Simulation summary

crystal & symmetry & case & theory & remark & result \\
\hline
hexagonal Mg$_{3}$Pd$_{2}$Y & P6/mmm & keeping the YNi$_{2}$Mg$_{3}$ lattice & r²SCAN+rVV10 & - & electronic density of states near the Fermi level (within about 0.2 eV) 0.539 states/eV per atom \\
SrPd2In & Pmma & +2% biaxial strain in the (001) plane & SCAN & - & electronic density of states near the Fermi level (within about 0.2 eV) 0.390 states/eV per atom \\
monoclinic CoTaScSi$_{2}$ & C2/m & 8 GPa & HSE06 & - & electronic density of states near the Fermi level (within about 0.2 eV) 0.354 states/eV per atom \\
cubic MnMo$_{2}$Zr & F-43m & - & r2SCAN & - & electronic density of states near the Fermi level (within about 0.2 eV) 0.811 states/eV per atom; mean carrier speed at the Fermi energy 4.054 10⁵ m/s \\
tetragonal NiCu$_{4}$ & I4/mmm & - & HSE06 & - & electronic density of states near the Fermi level (within about 0.2 eV) 0.315 states/eV per atom \\
cubic Re$_{3}$Si & Fm-3m & - & LDA & - & electronic density of states near the Fermi level (within about 0.2 eV) 0.783 states/eV per atom; mean carrier speed at the Fermi energy 4.047 10⁵ m/s; Voigt–Reuss–Hill shear modulus 51.02 GPa; polycrystalline Young's modulus (Hill) 145.9 GPa; C$_{11}$ 405.6 GPa; C$_{12}$ 315.1 GPa \\
trigonal NbZrSe$_{2}$Te$_{2}$ & P-3m1 & keeping the ZrTiSe$_{2}$Te$_{2}$ lattice & r2SCAN & - & electronic density of states near the Fermi level (within about 0.2 eV) 0.589 states/eV per atom \\
tetragonal Mo$_{3}$Nb$_{5}$ & P4/mmm & 5 GPa & r2SCAN & doubtful: the k-mesh, or the interpolation on it, may be too coarse & electronic density of states near the Fermi level (within about 0.2 eV) 0.770 states/eV per atom \\
SrAu4Bi4 & I4/m & - & PBEsol & - & electronic density of states near the Fermi level (within about 0.2 eV) 0.323 states/eV per atom \\
cubic CuPt$_{7}$ & Fm-3m & uniaxial strain ε = +1% along [111] & r2SCAN & - & electronic density of states near the Fermi level (within about 0.2 eV) 1.184 states/eV per atom; strain-induced change in total energy 1.123 meV per atom; uniaxial tensile stress (negative in compression) 2.478 GPa \\
La2MoO2 & I4/mmm & - & r2SCAN & doubtful: a missing or small moment may come from starting with too little spin, or none & electronic density of states near the Fermi level (within about 0.2 eV) 1.076 states/eV per atom \\
Co2PdNi2 & C2/m & - & PBEsol & - & electronic density of states near the Fermi level (within about 0.2 eV) 1.126 states/eV per atom; spin polarization near the Fermi level -73.50 %; highest spin moment of any atom 1.719 μB \\
orthorhombic PtCo$_{2}$ & Cmcm & - & PBEsol & - & electronic density of states near the Fermi level (within about 0.2 eV) 0.762 states/eV per atom; spin polarization near the Fermi level -60.91 %; highest spin moment of any atom 1.750 μB; MAE (positive for easy axis) 0.540 meV per atom; magneto-crystalline anisotropy energy (MAE) per volume (positive values favour an easy axis) 7.154 MJ/m³; orbital magnetic moment of the most magnetic element 0.052 μB \\
CoNi3SiGe & P3m1 & at 3 GPa & WC & - & electronic density of states near the Fermi level (within about 0.2 eV) 0.567 states/eV per atom \\
monoclinic CuCaO$_{2}$ & P2$_{1}$/m & - & HSE06 & - & electronic density of states near the Fermi level (within about 0.2 eV) 0.163 states/eV per atom \\
monoclinic Nb$_{2}$PtSe$_{6}$ & C2/m & 2 GPa & LDA & - & electronic density of states near the Fermi level (within about 0.2 eV) 0.206 states/eV per atom \\
TiRh4Zn2Ge & P4/mmm & +2% biaxial strain in the (001) plane, other dimensions held & r2SCAN & - & electronic density of states near the Fermi level (within about 0.2 eV) 0.327 states/eV per atom; strain-induced change in total energy 14.97 meV per atom; ⟨σ$_{∥}$⟩ (tension positive) 8.243 GPa \\
cubic Co$_{4}$NiTa & F-43m & - & BLYP & - & electronic density of states near the Fermi level (within about 0.2 eV) 1.724 states/eV per atom; spin polarization near the Fermi level -66.18 %; highest spin moment of any atom 0.910 μB \\
hexagonal ZnIrLa & P-62m & - & MS2 & - & electronic density of states near the Fermi level (within about 0.2 eV) 0.481 states/eV per atom \\
tetragonal ZnPbSe$_{2}$ & P4/mmm & - & SCAN & - & electronic density of states near the Fermi level (within about 0.2 eV) 0.192 states/eV per atom; mean carrier speed at the Fermi energy 7.365 10⁵ m/s \\
trigonal Bi$_{2}$Zn$_{3}$ & P-3m1 & - & WC & - & electronic density of states near the Fermi level (within about 0.2 eV) 0.368 states/eV per atom \\
orthorhombic PdMn$_{5}$ & Pmmm & - & PBEsol & - & electronic density of states near the Fermi level (within about 0.2 eV) 1.026 states/eV per atom \\
hexagonal ordered Sn$_{0.5}$Ge$_{0.5}$ & P6$_{3}$/mmc & - & MS2 & - & electronic density of states near the Fermi level (within about 0.2 eV) 0.531 states/eV per atom; mean carrier speed at the Fermi energy 9.866 10⁵ m/s \\
MnP-type palladium monosilicide & - & uniaxial strain ∥ [010]: +2.25%, transverse dimensions constant & mTASK & - & electronic density of states near the Fermi level (within about 0.2 eV) 0.205 states/eV per atom \\